Simulation summary

Crystal, Space group, Case, Functional, Remark, Specific surface energy [J/m^2]
hexagonal zirconium monoxide, -, "(101̄1) surface, 10.4 Å film", MACE-MPA-0 (machine-learned potential), -, 0.90
orthorhombic HfZrCoNi, "Amm2, no. 38", "(110) surface, 5.0 Å film", HSE06, doubtful: it includes the strain energy of another functional's geometry, 1.88
monoclinic Sc₆PtSe₅, "C2/m, no. 12", "(010) surface, 5.7 Å film", PET-MAD-S 1.6 (machine-learned potential), -, 0.83
tetragonal B₂CS, "I4̄2d, no. 122", "(110) surface, 5.8 Å film", r2SCAN+rVV10, -, 1.90
tetragonal Hf₃RhCu₂, "P4/mmm, no. 123", "(101) surface, 9.2 Å film", PET-OMAD-S (machine-learned potential), -, 1.90
orthorhombic Mg₃Zn₃Ga₂, "Cmcm, no. 63", "(110) surface, 7.7 Å film", N12, doubtful: it includes the strain energy of another functional's geometry, 0.83
CaMn2Sb2, P-3m1, "(11-20) surface, 8.3 Å film", SevenNet-l3i5 (machine-learned potential), not the ground state, 0.51
orthorhombic zirconium disilicide, "Cmcm, no. 63", "(100) surface, 3.7 Å film", PBEsol, -, 2.16